Simulation summary

* Sc2Ru5B4 (Pbam, No. 55): r2SCAN Sc 3d orbital occupancy per atom 1.8, centre of gravity of the occupied Sc 3d states with respect to the Fermi energy -3.12 eV, Ru 4d orbital occupancy per atom 7.2, centre of gravity of the occupied Ru 4d states with respect to the Fermi energy -3.49 eV, B 2p orbital occupancy per atom 2.4, centre of gravity of the occupied B 2p states with respect to the Fermi energy -4.83 eV
* V3CrIr6 (P21/m, No. 11): r2SCAN V 3d orbital occupancy per atom 3.9, centre of gravity of the occupied V 3d states with respect to the Fermi energy -2.09 eV, Cr 3d orbital occupancy per atom 5.0, centre of gravity of the occupied Cr 3d states with respect to the Fermi energy -2.21 eV, Ir 5d orbital occupancy per atom 7.9, centre of gravity of the occupied Ir 5d states with respect to the Fermi energy -3.58 eV
* SrLaNi2Sn4 (Amm2, No. 38): r2SCAN Sn 5s orbital occupancy per atom 1.4, centre of gravity of the occupied Sn 5s states with respect to the Fermi energy -7.60 eV, Sn 5p orbital occupancy per atom 3.0, centre of gravity of the occupied Sn 5p states with respect to the Fermi energy -2.72 eV
* Ba4InP4 (P42/nmc, No. 137): r²SCAN+rVV10 Ba 5p orbital occupancy per atom 6.0, centre of gravity of the occupied Ba 5p states with respect to the Fermi energy -12.73 eV, In 5s orbital occupancy per atom 1.1, centre of gravity of the occupied In 5s states with respect to the Fermi energy -6.04 eV, In 5p orbital occupancy per atom 2.0, P 3p orbital occupancy per atom 4.5